Q: What does r2SCAN+rVV10 give for the etch step (*N)Si(OH)3 + H2O(g) → *NH + Si(OH)4(g) (H2O breaking the last Si-N back bond; once the site has reacted with 2 H2O) on β-Si3N4(0001) with a mixed termination of 6.0 OH nm⁻² and 6.0 NH nm⁻² (computational cell spanning 1.50 nm² in the surface plane) (remark: the reference surface relaxed to a lower form; the surface is metastable, as it has a lower form)?
A: The N–H distance of the newly created bond at the product geometry is 1.02 Å.